- Co2InSe3 (I-4m2): r²SCAN magnetization M 0.00 μB/atom
- UFeSi2 (Cmcm): r²SCAN magnetization M 0.00 μB/atom
- LiB2O2N (Cc): r²SCAN calculated E_gap 7.35 eV
- Mg3Rh (P-1): r²SCAN magnetization M 0.00 μB/atom